DFT results

Calculations on Ba2HfSiO6 in Fm-3m with r2SCAN meta-GGA yield an energy gain upon hole self-trapping of 0.32 eV and a hole polaron level above the VBM of 1.22 eV.
Calculations on LaOBr in P4/nmm with r2SCAN meta-GGA yield an energy gain upon hole self-trapping of 0.30 eV and a hole polaron level above the VBM of 1.39 eV.